Relaxed structures from a DFT study of these cases:
- the As-O pair (As on Si's site and O off-centre on a vacant Ni site) in NiSi (Pnma); MnP type structure, 96-site supercell
- As on Si's site in NiSi (Pnma); MnP type structure, 96-site supercell
- O off-centre on a vacant Ni site in NiSi (Pnma); MnP type structure, 96-site supercell

They can include metastable forms, forms that only their symmetry keeps from distorting, and reference structures, such as a clean host or a free molecule. Many lattices were held, and may come from another functional. Learned potentials proposed many of the starting structures, and made any amorphous part.

A supercell with As in place of Si and O in place of Ni (1 As, 47 Ni, 1 O and 47 Si atoms), relaxed in r2SCAN:
96
Lattice="0 0 -11.1399 0 -10.0301 -5.5699 -10.2255 0 -5.5699" pbc="T T T"
Ni -10.184 -9.153 -21.233
Si -9.311 -9.172 -19.046
Si -9.319 -5.855 -19.036
Ni -7.702 -7.521 -18.443
Ni -5.149 -7.504 -17.758
Si -6.736 -9.202 -17.178
Si -6.754 -5.84 -17.175
Si -8.573 -7.533 -16.261
Si -3.474 -7.477 -16.217
Si -8.596 -4.202 -16.241
Si -8.596 -0.814 -16.241
Ni -10.175 -9.184 -15.664
Ni -5.063 -9.184 -15.66
Ni -10.184 -5.892 -15.663
Ni -10.183 -2.508 -15.65
Ni -5.084 -5.825 -15.646
Ni -7.616 -9.18 -14.97
Ni -2.519 -9.169 -14.974
Ni -7.634 -5.871 -14.977
Ni -2.528 -5.73 -14.986
Ni -7.672 -2.508 -14.976
Si -6.016 -7.516 -14.389
Si -0.943 -7.49 -14.39
Si -6.086 -4.197 -14.375
Si -6.086 -0.818 -14.375
As -4.04 -2.508 -13.56
Si -9.319 -9.19 -13.466
Si -4.207 -9.197 -13.466
Si -9.311 -5.873 -13.476
Si -9.319 -2.508 -13.45
Si -4.206 -5.845 -13.445
Ni -7.702 -7.524 -12.873
Ni -2.607 -7.531 -12.865
Ni -7.731 -4.178 -12.858
Ni -7.731 -0.837 -12.858
Ni -2.572 -4.249 -12.83
Ni -2.572 -0.766 -12.83
Ni -5.149 -7.541 -12.188
Ni -0.045 -7.535 -12.193
Ni -0.045 -4.187 -12.182
Ni -5.151 -4.149 -12.185
Ni -5.151 -0.866 -12.185
Si -6.754 -9.205 -11.606
Si -1.664 -9.211 -11.584
Si -1.648 -5.894 -11.577
Si -6.736 -5.843 -11.608
Si -6.76 -2.508 -11.591
Si -1.63 -2.508 -11.62
Si -8.573 -7.512 -10.691
Si -8.56 -4.195 -10.663
Si -3.464 -4.188 -10.657
Si -8.56 -0.82 -10.663
Si -3.464 -0.827 -10.657
Si -3.474 -7.568 -10.647
Ni -5.084 -9.22 -10.076
Ni -10.175 -5.862 -10.094
Ni -5.063 -5.861 -10.09
Ni -10.092 -2.508 -10.073
Ni -5.068 -2.508 -10.08
Ni -2.528 -9.315 -9.416
Ni -7.634 -9.174 -9.407
Ni -7.616 -5.865 -9.4
Ni -2.519 -5.876 -9.404
Ni -7.605 -2.508 -9.401
Ni -2.501 -2.508 -9.415
Si -0.943 -7.555 -8.82
Si -6.016 -7.529 -8.819
Si -6.023 -4.184 -8.82
Si -0.903 -4.209 -8.85
Si -6.023 -0.831 -8.82
Si -0.903 -0.806 -8.85
Si -4.206 -9.201 -7.875
Si -4.207 -5.849 -7.896
Si -9.318 -2.508 -7.889
Si -4.178 -2.508 -7.898
Ni -2.585 -4.221 -7.352
Ni -2.585 -0.794 -7.352
Ni -2.607 -7.514 -7.295
Ni -7.714 -4.185 -7.307
Ni -7.714 -0.83 -7.307
Ni -0.045 -7.51 -6.623
Ni -5.143 -4.16 -6.623
Ni -0.033 -4.226 -6.618
Ni -5.143 -0.855 -6.623
Ni -0.033 -0.789 -6.618
Si -1.463 -2.508 -6.273
Si -6.803 -2.508 -6.055
Si -1.648 -9.151 -6.007
Si -1.664 -5.834 -6.015
Si -3.493 -4.081 -5.111
Si -3.493 -0.934 -5.111
O -2.624 -2.508 -4.967
Ni -5.236 -2.508 -4.494
Si -0.884 -4.167 -3.234
Si -0.884 -0.848 -3.234
Ni -0.045 -0.828 -1.042

A supercell with As in place of Si and O in place of Ni (1 As, 47 Ni, 1 O and 47 Si atoms), relaxed in r2SCAN:
96
Lattice="0 0 -11.1399 0 -10.0301 -5.5699 -10.2255 0 -5.5699" pbc="T T T"
Ni -10.207 -9.215 -21.242
Si -9.322 -9.186 -19.034
Si -9.315 -5.85 -19.039
Ni -7.716 -7.514 -18.453
Ni -5.159 -7.507 -17.755
Si -6.78 -9.18 -17.176
Si -6.762 -5.857 -17.164
Si -8.593 -7.524 -16.251
Si -3.443 -7.542 -16.264
Si -8.586 -4.176 -16.249
Si -8.535 -0.832 -16.225
Ni -10.194 -9.207 -15.663
Ni -5.073 -9.149 -15.66
Ni -10.188 -5.844 -15.665
Ni -5.061 -5.85 -15.652
Ni -10.189 -2.487 -15.652
Ni -7.611 -9.186 -14.984
Ni -7.633 -5.852 -14.981
Ni -2.505 -5.858 -14.983
Ni -7.633 -2.522 -14.972
Ni -2.523 -9.154 -14.932
Si -6.021 -7.499 -14.374
Si -0.909 -7.526 -14.389
Si -6.028 -4.186 -14.386
Si -6.084 -0.808 -14.423
Si -9.287 -9.187 -13.486
Si -9.315 -5.856 -13.47
Si -4.169 -5.83 -13.452
Si -9.321 -2.512 -13.453
As -4.182 -2.461 -13.463
Si -4.202 -9.167 -13.433
Ni -7.706 -7.511 -12.88
Ni -2.591 -7.5 -12.869
Ni -7.72 -4.182 -12.881
Ni -2.551 -4.086 -12.85
Ni -7.742 -0.836 -12.87
Ni -5.148 -7.493 -12.184
Ni -0.048 -7.51 -12.195
Ni -5.169 -4.194 -12.175
Ni -0.023 -4.172 -12.206
Ni -5.268 -0.802 -12.198
O -2.521 -0.855 -11.733
Si -6.744 -9.173 -11.609
Si -1.647 -9.185 -11.614
Si -6.758 -5.843 -11.6
Si -1.639 -5.817 -11.623
Si -6.796 -2.517 -11.592
Si -1.587 -2.39 -11.619
Si -8.592 -7.526 -10.688
Si -3.459 -7.5 -10.684
Si -8.595 -4.181 -10.675
Si -3.445 -4.159 -10.686
Si -8.598 -0.83 -10.66
Si -3.653 -0.839 -10.412
Ni -5.062 -9.189 -10.1
Ni -10.191 -5.867 -10.096
Ni -5.063 -5.837 -10.089
Ni -5.085 -2.551 -10.081
Ni -10.189 -2.485 -10.096
Ni -7.64 -9.165 -9.408
Ni -2.518 -9.185 -9.425
Ni -7.629 -5.859 -9.413
Ni -2.504 -5.843 -9.414
Ni -2.521 -2.553 -9.35
Ni -7.617 -2.511 -9.41
Si -6.014 -7.514 -8.818
Si -0.918 -7.539 -8.833
Si -6.028 -4.203 -8.8
Si -0.902 -4.184 -8.818
Si -6.029 -0.834 -8.824
Si -0.933 -0.832 -8.815
Si -4.237 -9.189 -7.916
Si -4.165 -5.881 -7.889
Si -9.293 -2.513 -7.921
Si -4.208 -2.538 -7.856
Ni -2.582 -7.655 -7.292
Ni -7.71 -4.189 -7.307
Ni -2.59 -4.208 -7.306
Ni -7.668 -0.838 -7.295
Ni -2.609 -0.835 -7.297
Ni -10.112 -0.84 -6.661
Ni -0.029 -7.523 -6.638
Ni -5.149 -4.222 -6.612
Ni -0.045 -4.2 -6.624
Ni -5.15 -0.832 -6.624
Ni -0.045 -0.829 -6.626
Si -1.602 -9.338 -6.096
Si -1.648 -5.9 -6.062
Si -1.635 -2.516 -6.062
Si -6.741 -2.529 -6.04
Si -3.446 -4.208 -5.134
Si -3.458 -0.828 -5.105
Ni -5.075 -2.513 -4.534
Ni -2.491 -2.516 -3.894
Si -0.902 -4.171 -3.273
Si -0.975 -0.827 -3.179

A supercell with As in place of Si and O in place of Ni (1 As, 47 Ni, 1 O and 47 Si atoms), relaxed in r2SCAN:
96
Lattice="0 0 -11.1399 0 -10.0301 -5.5699 -10.2255 0 -5.5699" pbc="T T T"
Ni -10.175 -9.177 -21.238
Si -9.302 -9.192 -19.034
Si -9.305 -5.843 -19.03
Ni -7.702 -7.512 -18.449
Ni -5.166 -7.504 -17.769
Si -6.752 -9.209 -17.189
Si -6.763 -5.844 -17.176
Si -8.578 -7.532 -16.261
Si -3.508 -7.549 -16.237
Si -8.576 -4.19 -16.244
Si -8.576 -0.825 -16.244
Ni -10.184 -9.18 -15.662
Ni -10.175 -5.868 -15.668
Ni -5.077 -5.863 -15.655
Ni -10.148 -2.508 -15.653
Ni -5.087 -9.325 -15.648
Ni -7.641 -9.192 -14.989
Ni -2.509 -9.18 -14.967
Ni -7.628 -5.883 -14.983
Ni -2.522 -5.886 -14.967
Ni -7.625 -2.508 -14.98
Si -6.02 -7.568 -14.418
Si -0.908 -7.525 -14.376
Si -6.065 -4.21 -14.417
Si -6.065 -0.806 -14.417
Si -9.305 -9.203 -13.46
Si -4.228 -9.22 -13.484
Si -9.302 -5.853 -13.464
Si -4.219 -5.888 -13.471
Si -9.306 -2.508 -13.45
As -4.17 -2.508 -13.432
Ni -7.702 -7.533 -12.879
Ni -2.607 -7.538 -12.87
Ni -7.706 -4.154 -12.872
Ni -2.586 -4.225 -12.866
Ni -7.706 -0.861 -12.872
Ni -2.586 -0.79 -12.866
Ni -5.166 -7.541 -12.199
Ni -0.039 -7.519 -12.194
Ni -5.165 -4.207 -12.197
Ni -0.041 -4.188 -12.186
Ni -5.165 -0.808 -12.197
Si -6.763 -9.201 -11.606
Si -1.641 -9.17 -11.586
Si -1.652 -5.87 -11.588
Si -6.752 -5.836 -11.619
Si -1.629 -2.508 -11.593
Si -6.709 -2.508 -11.504
Si -8.578 -7.513 -10.691
Si -3.508 -7.496 -10.668
Si -8.61 -4.191 -10.696
Si -3.436 -4.167 -10.675
Si -8.61 -0.824 -10.696
Si -3.436 -0.848 -10.675
Ni -5.077 -9.182 -10.085
Ni -10.184 -5.865 -10.092
Ni -5.087 -5.72 -10.078
Ni -7.628 -9.162 -9.413
Ni -2.522 -9.16 -9.397
Ni -7.641 -5.853 -9.419
Ni -2.509 -5.865 -9.397
Ni -7.791 -2.508 -9.439
Ni -2.404 -2.508 -9.416
O -5.15 -2.508 -8.951
Si -6.077 -4.043 -8.878
Si -6.077 -0.972 -8.878
Si -6.02 -7.477 -8.848
Si -0.908 -7.52 -8.806
Si -0.881 -4.198 -8.828
Si -0.881 -0.817 -8.828
Si -4.219 -9.157 -7.902
Si -4.228 -5.825 -7.914
Si -9.367 -2.508 -7.869
Si -4.006 -2.508 -7.647
Ni -2.607 -7.507 -7.3
Ni -7.692 -4.155 -7.311
Ni -2.587 -4.231 -7.314
Ni -7.692 -0.86 -7.311
Ni -2.587 -0.785 -7.314
Ni -0.039 -7.526 -6.624
Ni -5.145 -4.217 -6.579
Ni -0.052 -4.189 -6.631
Ni -5.145 -0.798 -6.579
Ni -0.052 -0.826 -6.631
Si -1.629 -2.508 -6.061
Si -1.652 -9.176 -6.018
Si -1.641 -5.875 -6.016
Si -6.736 -2.508 -6.032
Si -3.454 -4.212 -5.101
Si -3.454 -0.803 -5.101
Ni -5.076 -2.508 -4.515
Ni 0 -2.508 -4.512
Ni -2.496 -2.508 -3.874
Si -0.918 -4.209 -3.253
Si -0.918 -0.806 -3.253
Ni -0.041 -0.827 -1.046

A supercell with As in place of Si and O in place of Ni (1 As, 47 Ni, 1 O and 47 Si atoms), relaxed in r2SCAN:
96
Lattice="0 0 -11.1399 0 -10.0301 -5.5699 -10.2255 0 -5.5699" pbc="T T T"
Ni -10.17 -9.176 -21.24
Si -9.334 -9.219 -19.054
Si -9.273 -5.886 -19.025
Ni -7.692 -7.654 -18.437
Ni -5.138 -7.511 -17.774
Si -6.704 -9.332 -17.241
Si -6.76 -5.895 -17.205
Si -8.551 -7.558 -16.277
Si -8.566 -4.214 -16.253
Si -3.478 -7.53 -16.244
Si -8.578 -0.829 -16.211
Ni -5.092 -9.221 -15.672
Ni -10.192 -9.141 -15.658
Ni -10.17 -5.876 -15.657
Ni -5.077 -5.85 -15.665
Ni -10.162 -2.518 -15.662
Ni -2.508 -9.183 -14.971
Ni -7.623 -5.883 -14.991
Ni -2.518 -5.852 -14.981
Ni -7.63 -2.524 -14.993
Ni -7.636 -9.15 -14.924
Si -6.014 -7.529 -14.394
Si -0.899 -7.514 -14.385
Si -6.07 -4.187 -14.424
Si -6.165 -0.806 -14.312
Si -4.205 -9.191 -13.467
Si -4.208 -5.862 -13.47
Si -9.276 -5.82 -13.457
Si -9.336 -2.478 -13.474
As -4.139 -2.528 -13.488
Si -9.316 -9.165 -13.426
Ni -7.702 -7.498 -12.874
Ni -2.602 -7.514 -12.884
Ni -2.569 -4.229 -12.857
Ni -7.696 -4.043 -12.858
Ni -2.543 -0.801 -12.851
Ni -5.162 -7.519 -12.197
Ni -0.042 -7.526 -12.191
Ni -5.147 -4.198 -12.187
Ni -0.029 -4.22 -12.181
Ni -5.013 -0.825 -12.224
O -7.646 -0.829 -11.723
Si -6.761 -9.186 -11.615
Si -1.672 -9.18 -11.608
Si -1.64 -5.876 -11.584
Si -6.755 -5.806 -11.635
Si -1.613 -2.529 -11.595
Si -6.735 -2.373 -11.629
Si -8.569 -7.485 -10.699
Si -3.486 -7.529 -10.676
Si -8.556 -4.158 -10.691
Si -3.472 -4.174 -10.659
Si -3.423 -0.834 -10.643
Si -8.779 -0.829 -10.411
Ni -5.084 -9.232 -10.091
Ni -10.174 -5.839 -10.091
Ni -5.078 -5.842 -10.095
Ni -10.19 -2.554 -10.089
Ni -5.095 -2.484 -10.089
Ni -7.637 -9.151 -9.435
Ni -2.504 -9.195 -9.413
Ni -2.516 -5.851 -9.408
Ni -7.614 -5.845 -9.416
Ni -7.642 -2.547 -9.353
Ni -2.505 -2.514 -9.399
Si -6.022 -7.538 -8.837
Si -0.917 -7.503 -8.798
Si -6.022 -4.176 -8.819
Si -0.891 -4.188 -8.82
Si -6.053 -0.834 -8.812
Si -0.908 -0.832 -8.828
Si -4.185 -9.173 -7.918
Si -4.204 -5.851 -7.903
Si -9.322 -2.535 -7.857
Si -4.204 -2.512 -7.894
Ni -2.597 -7.512 -7.304
Ni -7.706 -4.2 -7.298
Ni -2.599 -4.193 -7.327
Ni -7.722 -0.836 -7.282
Ni -2.624 -0.83 -7.314
Ni -0.037 -7.48 -6.615
Ni -5.163 -4.193 -6.629
Ni -0.04 -4.184 -6.621
Ni -5.16 -0.834 -6.63
Ni -0.147 -0.829 -6.639
Si -1.659 -2.52 -6.064
Si -1.624 -9.161 -6.028
Si -1.647 -5.843 -6.027
Si -6.762 -2.515 -6.044
Si -3.471 -4.183 -5.138
Si -3.473 -0.831 -5.123
Ni -5.096 -2.48 -4.533
Ni -2.471 -2.515 -3.887
Si -0.907 -0.827 -3.254
Si -0.9 -4.213 -3.231
Ni -0.03 -0.837 -1.05
